First-principles data

With PW91, we obtain for GeO₆Si₂ (space group C2, #5) (remark: doubtful: it includes the strain energy of another functional's geometry) a ΔH_mix relative to SiO₂ (P3121) and GeO₂ (P3121) of 12.57 meV/atom.